Compound & System & Theory & Remark & Result \\
\hline
amorphous MoO3 with 4.1 OH per nm² (a model of molybdenum's native oxide) & reaction [C5H4N]H* + MoO2Cl2 → [C5H4N]MoO2Cl* + HCl at a full inhibitor layer of pyridine (bound by pyridine → C5H4N* + H*; 2.0 per nm²), 1.46 nm² cell & HSE06-D3(BJ)//r2SCAN+rVV10 & not checked against measurements; from a constrained structure, not a true saddle; one patch of a glass that a learned potential made & transition-state energy (relative to the separated reactants) -0.22 eV \\
hydroxylated monoclinic HfO2(-111), with 2.3 terminal OH and 2.3 bridging OH per nm² & MoO2Cl2 adsorbed on a full inhibitor layer of (dimethylamino)trimethylsilane (bound by SiMe3(NMe2) + H* → SiC3H9* + C2H7N; 3.1 per nm²), 1.31 nm² cell, gas at 10 Pa & transition-state theory on ωB97M-V//r2SCAN+rVV10 & not checked against measurements; with estimated vibrations & log10 of the equilibrium fractional coverage by the intact molecule, ignoring reactions (400 °C) -10.2 \\
pristine Ru(0001) & reaction Hf(NMe2)4 → C8H23HfN4* + H* (by C-H scission; Hf(NMe2)4 = tetrakis(dimethylamido)hafnium) at a full inhibitor layer of butyltrihydroxysilane (bound by Si(nBu)(OH)3 → SiC4H11O3* + ½ H2; 5.1 per nm²), less one molecule per cell,, 10 Pa gas pressure, 1.57 nm² cell & transition-state theory on rev-vdW-DF2//r2SCAN+rVV10 & not checked against measurements; from a constrained structure, not a true saddle; the final products' energy is unknown; the reference layer relaxed to a lower form; with estimated vibrations & log10 of the net rate per site in s⁻¹, ignoring competing reactions (150 °C) -32.8; log10 of the net rate per site in s⁻¹, ignoring competing reactions (250 °C) -27.8; log10 of the net rate per site in s⁻¹, ignoring competing reactions (350 °C) -24.4 \\
hydroxylated monoclinic ZrO2(-111), with 4.5 bridging OH per nm², carrying the product of O-H* + Ru(EtCp)(NC4H4) → O-Ru(EtCp)* + pyrrole & reaction Ru(EtCp)* + H2 → RuH(EtCp)* + H* (with that H on an atom that held the fragment), cell footprint 1.33 nm² & rev-vdW-DF2//r2SCAN+rVV10 & not checked against measurements; the precursor's own reaction is doubtful & reaction energy (from the separated reactants to the adsorbed products) -0.69 eV \\
amorphous TiO2 surface with an OH density of 4.1 nm⁻² & TiCl4 adsorbed on a full inhibitor layer of (dimethylamino)trimethylsilane (bound by SiMe3(NMe2) + H* → SiC3H9* + C2H7N; 3.4 per nm²), less one molecule per cell,, cell footprint 1.46 nm² & transition-state theory on ωB97M-V//r2SCAN+rVV10 & not checked against measurements; it binds more strongly between the inhibitors; one patch of a glass that a learned potential made; rates may be too high at low temperature; with estimated vibrations & Arrhenius activation energy of molecular desorption (250 °C) 1.18 eV; log10 of the rate constant of molecular desorption in s⁻¹ (150 °C) 4.0; log10 of the rate constant of molecular desorption in s⁻¹ (250 °C) 6.7; log10 of the rate constant of molecular desorption in s⁻¹ (350 °C) 8.5 \\
bare Mo(110) & reaction C3H9Si* + H2 → C3H10Si + H* at a full inhibitor layer of (diethylamino)trimethylsilane (bound by SiMe3(NEt2) → C4H10N* + SiC3H9*; 1.3 per nm²), 1.54 nm² cell & r2SCAN+rVV10 & the saddle may be that of another motion & H-Si distance at the transition state (a bond that the reaction forms) 3.06 Å; H-H distance at the transition state (a bond that the reaction breaks) 0.76 Å; Si-Mo distance at the transition state (a bond that the reaction breaks, shortest of 3) 2.65 Å; Si-Mo distance at the transition state (a bond that the reaction breaks, longest of 3) 2.78 Å; C-Mo distance at the transition state (a bond that the reaction breaks, shorter of two) 2.67 Å; C-Mo distance at the transition state (a bond that the reaction breaks, longer of two) 2.69 Å \\
TiN (100), bare & reaction [C2H5S]* + MoCl5 → Cl* + [C2H5S]MoCl4* at a full inhibitor layer of ethanethiol (bound by EtSH → C2H5S* + ½ H2; 5.0 per nm²), 10 Pa gas pressure, 1.78 nm² cell & transition-state theory on r2SCAN+rVV10 & not checked against measurements; from a constrained structure, not a true saddle; its electronic state is in doubt; no saddle was found; the adsorbed precursor is ionized, so this holds only at about one per cell; with estimated vibrations & log10 of the forward rate per site in s⁻¹, ignoring the reverse reaction (400 °C) 4.1 \\
pristine Cu(100) & reaction Ru(tmm)(CO)3 → Ru(tmm)(CO)2* + CO* (Ru(tmm)(CO)3 = tricarbonyl(trimethylenemethane)ruthenium) at a full inhibitor layer of (dimethylamino)trimethylsilane (bound by SiMe3(NMe2) → SiC5H14N* + ½ H2; 2.0 per nm²), 10 Pa gas pressure, 1.01 nm² cell & transition-state theory on rev-vdW-DF2//r2SCAN+rVV10 & not checked against measurements; with estimated vibrations & Arrhenius activation energy of the reaction from the adsorbed state (250 °C) 1.76 eV; log10 of the rate constant of the reaction from the adsorbed state in s⁻¹ (250 °C) -4.2; log10 of the reverse rate constant in s⁻¹ (250 °C) 6.7; log10 of the forward rate per site in s⁻¹, ignoring the reverse reaction (250 °C) -14.0 \\
pristine W(110) & HfCl4 adsorbed on a full inhibitor layer of octylphosphonic acid (bound by OctPO3H2 → PC8H18O3* + ½ H2; 5.4 per nm²), less one molecule per cell,, 10 Pa gas pressure, 1.48 nm² cell & transition-state theory on rev-vdW-DF2//r2SCAN+rVV10 & not checked against measurements; the reference layer relaxed to a lower form; with estimated vibrations & log10 of the equilibrium fractional coverage by the intact molecule, ignoring reactions (250 °C) -10.1 \\
amorphous Al2O3 surface with an OH density of 7.2 nm⁻² & reaction O-[C8H11O2Si]* + MoCl5 → O-MoCl4* + [C8H11O2Si]Cl at a full inhibitor layer of trimethoxy(phenyl)silane (bound by SiPh(OMe)3 + H* → SiC8H11O2* + CH4O; 1.8 per nm²), less one molecule per cell,, cell footprint 1.11 nm² & r2SCAN+rVV10 & an unconfirmed saddle; one patch of a glass that a learned potential made; the slab has a lower form & reacting Si-Cl distance at the transition state 2.46 Å; reacting Mo-O distance at the transition state 1.82 Å; reacting Si-O distance at the transition state 1.83 Å; reacting Mo-Cl distance at the transition state 2.49 Å \\
(0001)-oriented 4H-SiC whose topmost Si atoms each carry one OH & reaction O-H* + Hf(MeCp)2Me(OMe) → O-Hf(MeCp)2Me* + MeOH (Hf(MeCp)2Me(OMe) = methoxo(methyl)bis(methylcyclopentadienyl)hafnium), cell footprint 0.98 nm² & ωB97M-V//r2SCAN+rVV10 & not checked against measurements; on the hexagonally stacked one of this polytype's two terraces & reaction energy (from the separated reactants to the separated products) 0.46 eV \\
Si0.5Ge0.5(100), with OH on each dimer's Si and H on its Ge, on alternate sides of the row & reaction O-[C3H9Si]* + MoCl5 → O-MoCl4* + [C3H9Si]Cl at a full inhibitor layer of (dimethylamino)trimethylsilane (bound by SiMe3(NMe2) + H* → SiC3H9* + C2H7N; 3.3 per nm²), less one molecule per cell,, 1.22 nm² cell & optB88-vdW//r2SCAN+rVV10 & not checked against measurements; an electron may have moved between the precursor and the surface; one random arrangement of the alloy & transition-state energy (relative to the separated reactants) 1.08 eV; activation barrier (from the adsorbed state) 2.39 eV \\